Calculated properties

a-InGaZnO$_4$ at a low density of 5.53 g/cm³, O atom (bonded to 2 In and 1 Zn; 3.04 Å from the defect) at an O vacancy (charge +2; the missing O was bonded to 3 In and 1 Zn; nearest metals In at 2.2 Å, In at 2.4 Å, In at 2.8 Å, In at 3.3 Å and Zn at 3.5 Å) | r²SCAN (remark: not checked against measurements; a learned potential made the glass; includes a lasting rearrangement of the glass; without the cell's charged background, about 0.2 eV higher per unit of positive charge; with the core hole its sign may differ) | initial-state O 1s binding-energy shift (relative to its element's mean in the defect-free film): 0.18 eV | initial-state O 1s binding-energy shift (relative to the same atom without the defect): 0.65 eV